According to r2SCAN+D3(BJ), Hg1 S1 Se1 Zn1(11-20) surface [R3m, rhombohedral] (thickness t = 8.1 Å) has an electron affinity χ of 4.36 eV.